r2SCAN+U run on KO3 (potassium ozonide) (I4/mcm) finished: modulus of rigidity = 11 GPa, modulus of elasticity in tension = 28 GPa
r²SCAN run on Tm2Ta3Si4 (P21/c) finished: modulus of rigidity = 111 GPa, modulus of elasticity in tension = 271 GPa